First-principles data

When an O atom (bonded to 1 Ga and 3 Zn; 2.85 Å from the defect) at interstitial H (charge -1; as H on metal; nearest metals Zn at 1.6 Å, In at 2.5 Å, Zn at 2.7 Å, Zn at 3.0 Å and In at 3.1 Å) in amorphous InGaZnO4 of low density (4.75 g/cm³) is calculated with HSE06 on r²SCAN geometries (remark: such values missed their lab check; a learned potential made the glass; usually not the lowest form at this charge; includes a lasting rearrangement of the glass), the quadrupole coupling C_Q of ¹⁷O is -1.31 MHz.